First-principles data

Calculations on an O vacancy near the interface of Al2O3 on cation-terminated In0.5Ga0.5As(001) (0.8 Å into the amorphous Al2O3 from interface 2, the lower cation-terminated (001) face of In0.5Ga0.5As against Al2O3, at a site bonded to 1 Al + 1 Ga + 1 In) with r2SCAN (remark: one site in one model; a metastable level in HSE06; includes a wider rearrangement of the stack; a lower structure may be missing; the same calculation in HSE06 missed its lab check) yield a Fermi level position above the In0.5Ga0.5As VBM where the stable charge state changes between +2 and +1 of 0.04 eV.